DFT results

| crystal | case | method | remark | 0 K thermochemical limit for the reaction [eV] |
|---|---|---|---|---|
| the gas-phase ion-pair formation e⁻ + RuO2Br2 → RuOBr2⁺ + O⁻ + e⁻ | - | r²SCAN-D4//ωB97X-D3(BJ) | not checked against measurements | 11.93 |
| the gas-phase dissociative ionization e⁻ + Fe(OH)(Me-amd) → Fe(OH) + Me-amd⁺ (rearranged) + 2 e⁻ | Me-amd: N,N'-dimethylacetamidinato | r²SCAN-D4//ωB97X-D3(BJ) | not checked against measurements; a ground state's spin is unsure | 12.20 |
| the gas-phase ion-pair formation e⁻ + SiHF3 → SiF3⁺ + H⁻ + e⁻ | - | CCSD(T)//ωB97X-D3(BJ) | not checked against measurements | 12.65 |
| gas-phase ion-pair formation e⁻ + Ru(CO)3(thf) → Ru(CO)3⁻ + THF⁺ + e⁻ | thf: tetrahydrofuran | B2GP-PLYP-D3(BJ)//ωB97X-D3(BJ) | not checked against measurements | 8.78 |